Computed values

fcc Rh Σ5 (210)[001] symmetric tilt grain boundary with Ru segregant, on Rh sites, solute coverage 6.19 atoms/nm² by r2SCAN -> shortest Ru–Rh interatomic distance 2.34 angstrom, Bader charge on the ruthenium solute 0.24 e, additional expansion perpendicular to the boundary plane vs. the clean boundary -0.04 angstrom